Simulation summary

gas-phase reaction Mo(CO)5 + Si(NH2)(OSiH3)3 → MoH(NHSi(OSiH3)3)(CO)5, second reactant: a molecular model of an amino group on oxide; surface modeled: silicon oxynitride / ωB97X-D3(BJ) (remark: the pair has a much lower bound form, so the molecule may stay on the site instead; the path may end in a higher isomer of the product) / zero-point contribution to the reaction enthalpy -5.5 kJ/mol